Simulation summary

Compound & System & Theory & Remark & Result \\
\hline
unsupported (001) nanosheet comprising 6 cationic layers of t-Hf$_{0.5}$Zr$_{0.5}$O$_{2}$ (P42/nmc) & indices in the a, b, c = 3.6, 3.6, 5.2 Å setting, Hf/Zr alternating plane by plane, after adsorption of 2 H$_{2}$O per side per 26 Å² cell & LDA on r²SCAN+rVV10 geometries & not checked against measurements; it may have no barrier to the lower form; only metastable & total energy referenced to the bulk monoclinic (P21/c) crystal and isolated H$_{2}$O molecules at T = 0 K -34.5 meV per cation \\
freestanding ZrO$_{2}$ membrane with (010) faces and 6 cation layers, derived from the monoclinic P21/c polymorph & adsorbate density 2 H$_{2}$O/27 Å² on each face & r²SCAN on r²SCAN+rVV10 geometries & not checked against measurements & total energy referenced to the bulk monoclinic (P21/c) crystal and isolated H$_{2}$O molecules at T = 0 K -49.9 meV per cation \\
polar o-phase (Pca21) HfO$_{2}$ (010) film with 8 layers of metal ions and vacuum on both sides & polar c axis, coverage of 2 H$_{2}$O per 26 Å² on each face & LDA on r²SCAN+rVV10 geometries & not checked against measurements & total energy referenced to the bulk monoclinic (P21/c) crystal and isolated H$_{2}$O molecules at T = 0 K -53.3 meV per cation; energy of the parent bulk crystal relative to the bulk monoclinic (P21/c) phase 48.6 meV per cation \\